{"compound": "CrCo4Ga3", "space_group": "P4/mmm", "system": "at 8 GPa", "method": "HISS", "density of states within about 0.2 eV of the Fermi energy [states/eV per atom]": 0.349, "spin polarization around the Fermi energy [%]": -32.00, "maximum local spin moment [μ_B]": 2.276}